Calculated properties

Compound; System; Method; Remark; avg. reaction energy, zero to current coverage [eV]; Incremental reaction energy, averaged from 4.3 per nm² up to this coverage [eV]
AlN(10-10), with one OH on each top Al and one H on each top N, after adsorbing 6.5 HCl per nm²; reaction HCl(g) → HCl(surface, split or whole), 0.93 nm² cell; r2SCAN+rVV10; "not checked against measurements; a rebuilt layer, which a real surface needn't reach; the starting surface has a lower form"; -1.29; -1.40